DFT results

Q: What does rev-vdW-DF2 give for an ordered monolayer of the phosphonic acid C18H39O3P (R-PO(OH)2 → RPO3H* + H*, R = octadecyl, H* on a surface anion) on uncoated rutile-phase TiO2(110) (areal density 3.49 nm⁻², 2-molecule supercell) (remark: not checked against measurements; sensitive to the slab's thickness; protons moved, so the layer isn't quite the equation's product)?
A: The reaction energy per molecule (from the uncoated surface and the gas, negative if favourable) is -3.83 eV and the reaction energy per area (from the uncoated surface and the gas, negative if favourable) is -13.3 eV/nm².

Q: What does BEEF-vdW on rev-vdW-DF2 geometries give for an ordered monolayer of the thiol C10H5F17S (R-SH → RS* + ½ H2, R = 1H,1H,2H,2H-perfluorodecyl) on bare tetragonal W2N(001), of the β-Mo2N type (2.18 molecules per nm², 2 per cell) (remark: not checked against measurements; the uncoated surface has a lower, rebuilt form)?
A: The reaction energy per molecule (from the uncoated surface and the gas, negative if favourable) is -2.63 eV.

Q: What does rev-vdW-DF2 give for an ordered monolayer of the alcohol C4H10O (R-OH → RO* + H*, R = butyl, H* on a surface anion) on bare w-ZnO(10-10) (areal density 2.98 nm⁻², 1-molecule supercell) (remark: not checked against measurements)?
A: The reaction energy per molecule (from the uncoated surface and the gas, negative if favourable) is -1.63 eV and the reaction energy per area (from the uncoated surface and the gas, negative if favourable) is -4.9 eV/nm².

Q: What does r2SCAN+rVV10 on rev-vdW-DF2 geometries give for an ordered monolayer of the alcohol C8H18O (R-OH → RO* + ½ H2, R = octyl) on pristine (111) facet of Rh (areal density 4.6 nm⁻², 2-molecule supercell) (remark: not checked against measurements)?
A: The reaction energy per molecule (from the uncoated surface and the gas, negative if favourable) is -1.03 eV and the work function of the uncoated surface is 5.25 eV.

Q: What does optB88-vdW on rev-vdW-DF2 geometries give for an ordered monolayer of the thiol C6H6S (R-SH → RS* + ½ H2, R = phenyl) on pristine (111) facet of Pd (areal density 4.36 nm⁻², 2-molecule supercell) (remark: not checked against measurements; r2SCAN+rVV10's magnetism here may be an artefact)?
A: The reaction energy per molecule (from the uncoated surface and the gas, negative if favourable) is -1.78 eV.

Q: What does BEEF-vdW on rev-vdW-DF2 geometries give for an ordered monolayer of the amine C4H11N (R-NH2 → RNH2*, R = butyl) on bare tetragonal SrTiO3(001), SrO-ended (areal density 3.3 nm⁻², 1-molecule supercell) (remark: not checked against measurements)?
A: The reaction energy per molecule (from the uncoated surface and the gas, negative if favourable) is -0.66 eV.

Q: What does rev-vdW-DF2 give for an ordered monolayer of the alcohol C10H5F17O (R-OH → RO* + H*, R = 1H,1H,2H,2H-perfluorodecyl, H* on a surface anion) on clean MgO(100) (areal density 3.79 nm⁻², 2-molecule supercell) (remark: not checked against measurements; protons moved, so the layer isn't quite the equation's product)?
A: The reaction energy per molecule (from the uncoated surface and the gas, negative if favourable) is -1.40 eV and the reaction energy per area (from the uncoated surface and the gas, negative if favourable) is -5.3 eV/nm².

Task: estimate the rev-vdW-DF2 result for an ordered monolayer of the sulfonic acid C18H38O3S (R-SO3H → RSO3* + H*, R = octadecyl, H* on a surface anion) on uncoated rutile-phase GeO2(110) (areal density 2.8 nm⁻², 1-molecule supercell) (remark: not checked against measurements; sensitive to the slab's thickness).
Answer: reaction energy per molecule (from the uncoated surface and the gas, negative if favourable) -3.66 eV and reaction energy per area (from the uncoated surface and the gas, negative if favourable) -10.3 eV/nm²

Task: estimate the BEEF-vdW on rev-vdW-DF2 geometries result for an ordered monolayer of the carboxylic acid C8H8O2 (R-COOH → RCOO* + ½ H2, R = benzyl) on bare Au(111) (3.92 molecules per nm², 2 per cell) (remark: not checked against measurements; without the herringbone reconstruction).
Answer: reaction energy per molecule (from the uncoated surface and the gas, negative if favourable) 0.37 eV and work function of the uncoated surface 5.39 eV

Q: What does rev-vdW-DF2 give for an ordered monolayer of the carboxylic acid C12H24O3 (R-COOH → RCOO* + ½ H2, R = 11-hydroxyundecyl) on pristine (111) facet of Ag (areal density 4.63 nm⁻², 1-molecule supercell) (remark: not checked against measurements)?
A: The reaction energy per molecule (from the uncoated surface and the gas, negative if favourable) is -1.15 eV, the reaction energy per area (from the uncoated surface and the gas, negative if favourable) is -5.3 eV/nm² and the work function of the uncoated surface is 4.77 eV.

Task: estimate the rev-vdW-DF2 result for an ordered monolayer of the carboxylic acid C12H24O3 (R-COOH → RCOO* + H*, R = 11-hydroxyundecyl, H* on a surface anion) on bare AlN(10-10) (4.32 molecules per nm², 2 per cell) (remark: not checked against measurements).
Answer: reaction energy per molecule (from the uncoated surface and the gas, negative if favourable) -4.99 eV and reaction energy per area (from the uncoated surface and the gas, negative if favourable) -21.5 eV/nm²

Task: estimate the rev-vdW-DF2 result for an ordered monolayer of the thiol C10H5F17S (R-SH → RS* + H*, R = 1H,1H,2H,2H-perfluorodecyl, H* on a surface anion) on clean GaN(10-10) (areal density 3.04 nm⁻², 1-molecule supercell) (remark: not checked against measurements).
Answer: reaction energy per molecule (from the uncoated surface and the gas, negative if favourable) -3.38 eV and reaction energy per area (from the uncoated surface and the gas, negative if favourable) -10.3 eV/nm²